Simulation summary

NaAlSe<sub>2</sub> (space group I4/mcm), (1 0 0) slab, film thickness 3.8 Å by GGA-PBEsol => valence band maximum below the vacuum level 5.9 eV
Ta<sub>3</sub>O<sub>7</sub>F (space group Cmmm), (0 1 0) slab, film thickness 16.0 Å by EV93 => valence band maximum below the vacuum level 5.1 eV